Simulation summary

When the point defect V_Al^{0} in orthorhombic ZnGaAlO4 in Imma (under aluminum-rich conditions) is calculated with r²SCAN, the energy of formation is 12.90 eV.
We ran r²SCAN on the point defect V_La^{0} in monoclinic LaCoC2 in Cc (under lanthanum-rich conditions) and found that its energy of formation is 4.80 eV.
We ran r²SCAN on the point defect V_Mg^{0} in cubic Mg8Rh4B in Fd-3m (48f site at (0.42, 0.12, 0.12), Mg-rich conditions) and found that its energy of formation is 2.06 eV.
When the point defect V_Ca^{0} in triclinic CaTi4O8 in P-1 (under calcium-rich conditions) is calculated with r²SCAN+U, the energy of formation is 4.56 eV.
When a neutral O vacancy in TaMo2O8 in Cm (site 2a at 0.67 0 0.46, O-rich) is calculated with r²SCAN+U, the energy of formation is 3.37 eV.
When the point defect V_Zn^{0} in trigonal CaZn2As2 in P-3m1 (under zinc-rich conditions) is calculated with r²SCAN, the energy of formation is 1.45 eV.
When the point defect V_Ba^{0} in hexagonal BaIn(BO3)F2 in P6_3/m (under barium-rich conditions) is calculated with r²SCAN, the energy of formation is 11.20 eV.
We ran r²SCAN+rVV10 on the point defect V_S^{0} in orthorhombic Ag2CdSnSe2S2 in Fmm2 (under sulfur-rich conditions) and found that its energy of formation is 1.67 eV.
We ran r²SCAN on the point defect V_Mn^{0} in antiperovskite Mn3RhN in Pm-3m (under manganese-rich conditions) and found that its energy of formation is 1.66 eV.
When the point defect V_S^{0} in cubic ordered ZnSe0.75S0.25 in P-43m (under sulfur-rich conditions) is calculated with r²SCAN, the energy of formation is 4.10 eV.
When the point defect V_Rh^{0} in orthorhombic Ca2Rh5B4 in Fmmm (8e site (0.25, 0.25, 0), under Rh-rich conditions) is calculated with r²SCAN, the energy of formation is 2.87 eV.
When the point defect V_Ge^{0} in triclinic Ge11Si18As3 in P1 (1a site (0.9, 0.32, 0.31), Ge-rich conditions) is calculated with r²SCAN (remark: ends as As on Ge's site beside a vacancy of As), the energy of formation is -0.66 eV.